{"compound": "ordered Ba0.5Sr0.5SnO2", "space_group": "#4", "method": "DFT-PBEsol", "CBM effective mass [m_0]": 0.69}
{"compound": "Sb6STe8", "space_group": "#12", "system": "two-dimensional (2D) nanosheet, 2 layers", "method": "DFT (LDA)", "CBM effective mass [m_0]": 0.09}
{"compound": "HfSn3Ge2Si2O16", "space_group": "P1", "method": "DFT-PBE", "CBM effective mass [m_0]": 0.58}
{"compound": "Mg6P3Br2Cl", "space_group": "R32", "method": "DFT-PBE", "CBM effective mass [m_0]": 0.23}